Calculated properties

Within transition-state theory on ωB97M-V//r²SCAN+rVV10, the reaction [C6H6N]* + Hf(OiPr)4 → OiPr* + [C6H6N]Hf(OiPr)3 (Hf(OiPr)4 = tetraisopropoxohafnium) at a full inhibitor layer of aniline (bound by aniline + OH* → C6H6N* + H2O; 4.2 per nm²), less one molecule per cell, on amorphous HfO$_2$ with 6.7 OH per 100 Å² of surface (10 Pa gas pressure, 1.19 nm² cell) (remark: not checked against measurements; from a constrained structure, not a true saddle; in the adsorbed product the ligand only bridges to the surface; one patch of a glass that a learned potential made; with estimated vibrations) is found to have a base-10 logarithm of the reverse rate coefficient in s⁻¹ at 250 °C of 7.3.

Within transition-state theory on optB88-vdW//r²SCAN+rVV10, MoCl5 adsorbed on a full inhibitor layer of benzenethiol (bound by PhSH → C6H5S* + ½ H2; 2.8 per nm²) on bare (100) face of TiN (slab cell with a surface area of 1.78 nm²) (remark: not checked against measurements; with estimated vibrations) is found to have an Arrhenius activation energy for molecular desorption (400 °C) of 2.69 eV, a log10(k$_{des}$/s⁻¹) for molecular desorption at 250 °C of -6.7, a log10(k$_{des}$/s⁻¹) for molecular desorption at 400 °C of -0.9 and a log10(k$_{des}$/s⁻¹) for molecular desorption at 550 °C of 2.8.

Within transition-state theory on rev-vdW-DF2//r²SCAN+rVV10, the reaction Ru(tmm)(CO)3 → Ru(tmm)(CO)2* + CO (Ru(tmm)(CO)3 = tricarbonyl(trimethylenemethane)ruthenium) at a full inhibitor layer of (tert-butyl)(dimethylamino)dimethylsilane (bound by SiMe2(tBu)(NMe2) + H* → SiC6H15* + C2H7N; 0.7 per nm²) on amorphous SiO$_2$ with a methylated surface, used as a model of SiOCH, having 2.8 Si-CH$_3$ and 1.4 OH per square nanometer (10 Pa gas pressure, 1.45 nm² cell) (remark: not checked against measurements; a spectator ligand has slipped on or left its metal; from a constrained structure, not a true saddle; one patch of a glass that a learned potential made; the constraint may raise the top; the slab may have a lower form; the true top may be higher; with estimated vibrations) is found to have an Arrhenius activation energy for reaction from the adsorbed state (250 °C) of 2.47 eV, a base-10 logarithm of the unimolecular rate constant from the adsorbed state in s⁻¹ at 250 °C of -10.7 and a decadic logarithm of the reaction probability per incident molecule at 250 °C of -24.4.

HfCl4 adsorbed on a full inhibitor layer of methanesulfonic acid (bound by MeSO3H → CH3SO3* + ½ H2; 5.4 per nm²) on bare Cu(111) (1.48 nm² cell, gas at 10 Pa) was studied in transition-state theory on rev-vdW-DF2//r²SCAN+rVV10 (remark: not checked against measurements; the reference layer relaxed to a lower form; with estimated vibrations), where its log10(equilibrium coverage) of the molecularly adsorbed species at 250 °C, as a fraction of sites and with reactions neglected equals -4.6.

Within transition-state theory on rev-vdW-DF2//r²SCAN+rVV10, the reaction CH3O3S* → CH3O2S* + O* at a full inhibitor layer of methanesulfonic acid (bound by MeSO3H → CH3SO3* + ½ H2; 5.9 per nm²) on clean (110) facet of Mo (slab cell with a surface area of 1.54 nm²) (remark: r2SCAN+rVV10 missed its lab check on layers' densities and losses; the products may lie far above their lowest places; with estimated vibrations) is found to have a base-10 logarithm of the reverse rate coefficient in s⁻¹ at 250 °C of 4.7.

Within transition-state theory on r²SCAN+rVV10, bis(ethylcyclopentadienyl)ruthenium adsorbed on a full inhibitor layer of butylsilane (bound by SiH3(nBu) → SiC4H10* + H2; 6.3 per nm²) on clean (0001) facet of Ru (10 Pa gas pressure, 1.57 nm² cell) (remark: not checked against measurements; the reference layer relaxed to a lower form; with estimated vibrations) is found to have a log10(equilibrium coverage) of the molecularly adsorbed species at 250 °C, as a fraction of sites and with reactions neglected of -8.6.

The reaction MoH2(C5H5)* + H2 → MoH3* + CpH on Si(100)-(2×1), with one H on each dimer atom, carrying the product of Si-H* + MoCp2H2 → Si-MoH2(C5H5)* + CpH (10 Pa gas pressure, 1.18 nm² cell) was studied in transition-state theory on ωB97M-V//r²SCAN+rVV10 (remark: not checked against measurements; a barrierless path may exist; a higher saddle may lie on the way; the precursor's own reaction is doubtful; the saddle covers only part of the step), where its Arrhenius activation energy for reaction from the adsorbed state (250 °C) equals 1.65 eV, its base-10 logarithm of the unimolecular rate constant from the adsorbed state in s⁻¹ at 250 °C equals -7.5, its base-10 logarithm of the reverse rate coefficient in s⁻¹ at 250 °C equals -0.5 and its log10 of the site-normalized forward reaction rate in s⁻¹ at 250 °C, treating the reaction as irreversible equals -13.9.

Within transition-state theory on rev-vdW-DF2//r²SCAN+rVV10, the reaction C6H6N* + NH3 → aniline + NH2* at a full inhibitor layer of aniline (bound by aniline → C6H6N* + ½ H2; 2.7 per nm²) on clean (110) facet of W (10 Pa gas pressure, 1.48 nm² cell) (remark: r2SCAN+rVV10 missed its lab check on layers' densities and losses) is found to have a base-10 logarithm of the reverse rate coefficient in s⁻¹ at 250 °C of 13.0, an Arrhenius-form activation energy for release of the gaseous product from the surface at 250 °C of 1.05 eV, a base-10 logarithm of the product desorption rate constant in s⁻¹ at 250 °C of 9.4 and a decadic logarithm of the reaction probability per incident molecule at 250 °C of -11.5.

The reaction MoO2Br* + H2 → MoHOBr(OH)* on a-TiO$_2$ (4.1 OH/nm²) bearing O-MoO$_2$Br* from O-H* + MoO$_2$Br$_2$ → O-MoO$_2$Br* + HBr (slab cell with a surface area of 1.46 nm²) was studied in HSE06-D3(BJ)//r²SCAN+rVV10 (remark: not checked against measurements; one patch of a glass that a learned potential made; the precursor's own reaction is doubtful), where its surface reaction barrier starting from the adsorbed state equals 1.65 eV, its energy of the transition state with respect to the separated reactants equals 1.53 eV and its ΔE$_{rxn}$ (separated reactants → adsorbed products) equals -0.16 eV.

Within r²SCAN+rVV10, tetrakis(dimethylamido)hafnium adsorbed on a full inhibitor layer of butylphosphonic acid (bound by BuPO3H2 → PC4H10O3* + ½ H2; 4.8 per nm²), less one molecule per cell, on clean (111) facet of Pt (slab cell with a surface area of 1.67 nm²) (remark: the reference layer relaxed to a lower form) is found to have a shortest Hf–O distance between the molecule and an inhibitor (Hf in the molecule, O in the inhibitor) of 2.39 Å, a height of the precursor's Hf relative to the undisturbed layer's topmost non-H atom of 2.3 Å and a Bader charge of the adsorbate of 0.61 e.

The reaction [C5H7O2]* + Mo(C6H6)2 → [C5H7O2]Mo(C6H6)* + C6H6 at a full inhibitor layer of acetylacetone (enol) (bound by Hacac + NH2* → C5H7O2* + NH3; 3.4 per nm²), less one molecule per cell, on amorphous Si$_3$N$_4$ surface with 4.3 NH$_2$ nm⁻² and 4.3 NH nm⁻² (slab cell with a surface area of 1.16 nm²) was studied in r²SCAN+rVV10 (remark: not checked against measurements; from a constrained structure, not a true saddle; its edge-sharing tetrahedra may be unusually reactive; one patch of a glass that a learned potential made; the slab has a lower form), where its surface reaction barrier starting from the adsorbed state equals 1.27 eV.

Within r²SCAN+rVV10, the reaction [C4H9O3P]* + Ru(tmm)(CO)3 → [C4H9O3P]Ru(tmm)(CO)2* + CO (Ru(tmm)(CO)3 = tricarbonyl(trimethylenemethane)ruthenium) at a full inhibitor layer of butylphosphonic acid (bound by BuPO3H2 → PC4H10O3* + H*; 2.8 per nm²), less one molecule per cell, on wz-CoO(0001) with 5.7 bridging OH nm⁻², as a model of the native oxide on cobalt (slab cell with a surface area of 1.40 nm²) (remark: an unconfirmed saddle) is found to have a Bader atomic charge of the O atom taking part in the reaction, at the transition state of -1.53 e, a Bader atomic charge of the Ru atom taking part in the reaction, at the transition state of 0.91 e and a Bader atomic charge of the C atom taking part in the reaction, at the transition state of 1.13 e.

The reaction O-H* + AlMe3 → O-AlMe2* + CH4 (AlMe3 = trimethylaluminium) on disordered RuO$_2$ adlayer on Ru(0001) with surface OH coverage of 3.8 per nm² (model of native RuOx on Ru) (slab cell with a surface area of 1.57 nm²) was studied in optB88-vdW//r²SCAN+rVV10 (remark: not checked against measurements; its electronic state is in doubt; one patch of a glass that a learned potential made; the reference surface relaxed to a lower form), where its ΔE$_{rxn}$ (separated reactants → adsorbed products) equals -2.42 eV, its reaction energy between isolated reactants and isolated products equals -2.23 eV, its reaction energy from the separated reactants to the separated products, with the surface annealed equals -2.34 eV and its ΔE$_{des}$ (gaseous product) equals 0.20 eV.

The reaction O-H* + GaCl3 → O-GaCl2* + HCl on amorphous Al$_2$O$_3$ with 7.2 OH per 100 Å² of surface (slab cell with a surface area of 1.11 nm²) was studied in r²SCAN+rVV10 (remark: one patch of a glass that a learned potential made; other bonds change too; the saddle covers only part of the step; the slab has a lower form), where its ΔZPE‡ relative to the separated reactants equals 0.04 eV.

The reaction Ge-H* + RuO4 → Ge-(RuO4·H)* on Si0.5Ge0.5(100), with OH on each dimer's Si and H on its Ge, on alternate sides of the row (1.22 nm² cell) was studied in optB88-vdW//r²SCAN+rVV10 (remark: not checked against measurements; one random arrangement of the alloy), where its energy of the adsorbed products relative to the separated reactants, with surface annealing equals -3.04 eV.

Within r²SCAN+rVV10, H2 adsorbed on amorphous MoO3 with 4.1 OH per nm² (a model of molybdenum's native oxide), carrying the product of O-H* + Mo(NMe2)4 → O-Mo(NMe2)3* + HNMe2 (1.46 nm² cell) (remark: not checked against measurements; includes a rearrangement of the surface; its electronic state is in doubt; one patch of a glass that a learned potential made; the precursor's own reaction is doubtful) is found to have an E$_{ads}$ of the molecule (negative = bound) of -0.07 eV.